{"formula": "Ba5As2OTe", "sg": "P4/mmm", "case": "on the lattice of Ba5Sb2OTe", "xc": "DFT (PBEsol)", "Voigt–Reuss–Hill shear modulus [GPa]": 18.68, "polycrystalline Young's modulus (Hill) [GPa]": 45.86, "elastic tensor component C11 [GPa]": 64.28, "elastic tensor component C12 [GPa]": 11.92, "elastic tensor component C13 [GPa]": 13.59}
{"formula": "Rh2Al2Si", "sg": "P-3m1", "case": "on the lattice of Co2Al2Si", "xc": "MACE-MPA-0 (machine-learned potential)", "Voigt–Reuss–Hill shear modulus [GPa]": 99.13, "polycrystalline Young's modulus (Hill) [GPa]": 271.7, "elastic tensor component C11 [GPa]": 458.7, "elastic tensor component C12 [GPa]": 299.7, "elastic tensor component C13 [GPa]": 272.4, "elastic tensor component C33 [GPa]": 546.6}
{"formula": "Ni5Al7", "sg": "Amm2", "xc": "MACE-MPA-0 (machine-learned potential)", "Voigt–Reuss–Hill shear modulus [GPa]": 48.42, "polycrystalline Young's modulus (Hill) [GPa]": 128.2, "ν_H": 0.324, "longitudinal wave speed c_L in a polycrystal [km/s]": 6.033, "aggregate shear-wave velocity V_S [km/s]": 3.078, "θ_D^el [K]": 436.0}
{"formula": "Cd3MgS2Te2", "sg": "Pm", "xc": "MACE-MPA-0 (machine-learned potential)", "Voigt–Reuss–Hill shear modulus [GPa]": 14.24, "polycrystalline Young's modulus (Hill) [GPa]": 38.27, "ν_H": 0.344, "longitudinal wave speed c_L in a polycrystal [km/s]": 3.611, "aggregate shear-wave velocity V_S [km/s]": 1.761, "θ_D^el [K]": 187.9}
{"formula": "Ba2ZrS2Te2", "sg": "I4/mmm", "xc": "DFT (PBEsol)", "Voigt–Reuss–Hill shear modulus [GPa]": 23.91, "polycrystalline Young's modulus (Hill) [GPa]": 61.85, "elastic tensor component C11 [GPa]": 115.8, "elastic tensor component C12 [GPa]": 36.47, "elastic tensor component C13 [GPa]": 18.03, "elastic tensor component C33 [GPa]": 82.92}
{"formula": "Sr2BiI", "sg": "R-3m", "xc": "PET-OMat-S (machine-learned potential)", "Voigt–Reuss–Hill shear modulus [GPa]": 10.99, "polycrystalline Young's modulus (Hill) [GPa]": 27.73, "elastic tensor component C11 [GPa]": 40.01, "elastic tensor component C12 [GPa]": 13.33, "elastic tensor component C13 [GPa]": 11.22, "elastic tensor component C33 [GPa]": 26.46}
{"formula": "C6H28N6S6Si2", "sg": "P-1", "xc": "DFT (PBEsol)", "Voigt–Reuss–Hill shear modulus [GPa]": 7.26, "polycrystalline Young's modulus (Hill) [GPa]": 19.09, "ν_H": 0.315, "longitudinal wave speed c_L in a polycrystal [km/s]": 4.277, "aggregate shear-wave velocity V_S [km/s]": 2.222}
{"formula": "MnFe4Pt4Ni", "sg": "P4mm", "xc": "PET-OMat-S (machine-learned potential)", "Voigt–Reuss–Hill shear modulus [GPa]": 81.67, "polycrystalline Young's modulus (Hill) [GPa]": 213.6, "elastic tensor component C11 [GPa]": 311.6, "elastic tensor component C12 [GPa]": 74.90, "elastic tensor component C13 [GPa]": 154.9, "elastic tensor component C33 [GPa]": 277.1}